p-OSG (SiCOH) with 2 CH3 per 3 Si (cell composition Si$_{27}$C$_{18}$O$_{45}$H$_{54}$), reaction Si-CH3 + HCl → Si-Cl + CH4 of one molecule with one Si-CH3 bond, transition structure for one typical scissile bond (originally 1.83 Å), attack at Si bearing 3 O and 1 C, leaving-group C attached to 3 H and 1 Si at 110°, 110° and 112° to the intact bond | r2SCAN+rVV10 (remark: the glass is a bond-switching model) | imaginary wavenumber with the rest of the glass held still: 376 cm-1 | distance from the attacked Si to the leaving C: 2.15 Å | distance from the attacked Si to the molecule's Cl: 2.58 Å | distance from the molecule's Cl to the transferred H: 1.77 Å | distance from the leaving C to the transferred H: 1.24 Å
amorphous SiCN:H with a hydrogen content of 39 at.% (simulation cell Si$_{36}$N$_{22}$C$_{28}$H$_{54}$), reaction Si-CH3 + H2O → Si-OH + CH4 of one molecule with one Si-CH3 bond, at the saddle point for cleavage of one 1.87 Å bond selected for a low-lying TS, attacked Si coordinated to 2 N and 2 C, departing C to 3 H and 1 Si at 109°, 110° and 114° relative to that bond | r2SCAN+rVV10 (remark: the glass is a bond-switching model) | imaginary wavenumber with the rest of the glass held still: 721 cm-1 | distance from the attacked Si to the leaving C: 2.24 Å | distance from the attacked Si to the molecule's O: 1.93 Å | distance from the molecule's O to the transferred H: 1.08 Å | distance from the leaving C to the transferred H: 1.60 Å